compound & space group & theory & theoretical bandgap energy [eV] \\
\hline
KTlS & No. 62 & r²SCAN & 1.63 \\